Simulation summary

| compound | case | functional | remark | Fermi level above the monoclinic ZrO2 VBM at which charge states +1 and 0 have equal formation energy [eV] | E_CBM(monoclinic ZrO2) − ε(+1/0) [eV] | (+1/0) charge transition level above the VBM of amorphous SiO2 [eV] | (+1/0) charge transition level below the CBM of amorphous SiO2 [eV] |
|---|---|---|---|---|---|---|---|
| hydrogen at an interstitial site near the junction of monoclinic-phase ZrO2(001) and amorphous SiO2 | 1.5 Å from interface 1 in a-SiO2, bonded to 1 O for q = +1 and to 1 Si for q = -1 | HSE06 | one site in one model; one charge is only metastable; includes a wider rearrangement of the stack; the H stays a proton, with its electrons on the stack's own atoms; not converged with the cell's size; its depth differs with its charge; this method missed its lab check | 5.35 | -0.14 | 5.89 | 1.58 |